Simulation summary

With r²SCAN+rVV10, we obtain for the reaction P-O + CH3OH → P-OCH3 + H-O of one molecule with one P-O bond in amorphous phosphosilicate with a 1:8 phosphorus-to-silicon atom ratio (represented by Si32P4O74) (1.58 Å P–O bond, the one site taken for a low TS, attacked P neighbours 4 O, leaving O neighbours 1 P and 1 Si, 137° to the bond, IS with the molecule adjacent) (remark: the glass is a bond-switching model) a partial charge of the attacked phosphorus from Bader analysis of 3.76 e, a Bader charge of the leaving oxygen of -1.59 e, a Bader charge of the oxygen from the molecule of -1.16 e and an atoms-in-molecules (AIM) net charge of the transferred hydrogen of 0.60 e.